Simulation summary

DFT-HSE06 run on TlZnCsF₄ (Fmm2) finished: ρ_calc = 6.011 g/cm^3, average distance from each atom to its closest neighbor = 2.284 Å, mean separation ⟨d⟩ between zinc and its 6 closest neighbors = 2.071 Å
DFT-PBEsol run on SrCu3Ge2 (C2/m), (110) surface, 3.9 Å film finished: vacuum work function = 3.50 eV
DFT-HSE06 run on Cu₅Si (Cm), neutral silicon antisite on the copper site (site 3 of 5), 36-atom cell finished: DOS near E_F (about ±0.4 eV) = 0.216 states/eV per atom
PBEsol+D3(BJ) run on Al₈PAs₅Sb₂ (Pm), neutral arsenic antisite on the aluminum site (site 2 of 8), 48-atom cell, from the pure elements (remark: doubtful: it includes the strain energy of another functional's geometry) finished: E_f = 2.07 eV